crystal; symmetry; case; theory; remark; result
Hf4TeS; P-6m2; P-6m2 order with 50% unlike pairs; DFT (PBEsol); -; formation enthalpy -0.73 eV per atom
Sr2AgBi; Fm-3m, cubic; -; AM05; doubtful: it includes the strain energy of another functional's geometry; formation enthalpy -0.60 eV per atom
Mg2Ni10As3P; C2; +1.5% biaxial strain in the (010) plane; HSE06 hybrid DFT; -; calculated energy gap 0.00 eV
silicon monotelluride; P63mc, hexagonal; -; rev-vdW-DF2; -; mean atomic volume 31.8 Å³ per atom
Zr2PdSi2; Immm; at 3 GPa; CHGNet 0.3.0 (machine-learned potential); -; mean atomic volume 16.8 Å³ per atom
Nb2WMo4; Fmm2, orthorhombic; at 2 GPa; DFT-LDA; -; density of states within about 0.2 eV of the Fermi energy 0.556 states/eV per atom
Ba2LaTaO6; R-3, rhombohedral; -; vdW-DF-C09; -; calculated energy gap 3.60 eV
Cd5S4Se; I4/m, tetragonal; +2% uniaxial strain along [001]; vdW-DF-C09; -; "energy difference ΔE with respect to the unstrained lattice 3.154 meV atom⁻¹; tension-positive uniaxial stress 2.426 GPa"